DFT results

According to r²SCAN+rVV10, an isolated Os adatom on single-layer MoS2 (remark: this method missed its lab check on metal adatoms) has an E_ad, free-atom reference (negative for exothermic adsorption) of -2.911 eV.

According to optB88-vdW//rev-vdW-DF2, CH3C(CH2)OH adsorbed on Si-terminated MnP-type RhSi(011) (axes b < a < c) (remark: the same calculation in rev-vdW-DF2 missed its lab check) has an adsorption energy (negative values indicate binding) of -1.11 eV and a formation energy (gas-phase references: CH4, H2O, H2) of 2.20 eV.

At the r²SCAN level, an O atom (bonded to 3 Ga; 2.81 Å from the defect) at interstitial H (charge -1; as H on metal; nearest metals Ga at 1.6 Å, Ga at 2.1 Å, Ga at 3.0 Å, Ga at 3.1 Å and Zn at 3.3 Å) in a-GaZnO (Ga:Zn = 5:1) (remark: such values missed their lab check; a learned potential made the glass; usually not the lowest form at this charge; includes a lasting rearrangement of the glass) shows a NQCC C_Q for ¹⁷O of 5.18 MHz and an electric-field-gradient (EFG) asymmetry η of 0.23.

According to transition-state theory on r²SCAN+rVV10, (cyclopentadienyl)tris(dimethylamido)hafnium adsorbed on a full inhibitor layer of hexafluoroacetylacetone (enol) (bound by Hhfac → C5HO2F6* + ½ H2; 2.0 per nm²), less one molecule per cell, on bare W(110) slab (1.48 nm² supercell) (remark: not checked against measurements; with estimated vibrations) has an Arrhenius activation energy for molecular desorption (250 °C) of 2.84 eV, a base-10 logarithm of the Arrhenius A factor for non-dissociative desorption in s⁻¹ at 250 °C of 24.0, a log10[k_des,mol (s⁻¹)] at 150 °C of -9.8, a log10[k_des,mol (s⁻¹)] at 250 °C of -3.3 and a log10[k_des,mol (s⁻¹)] at 350 °C of 1.0.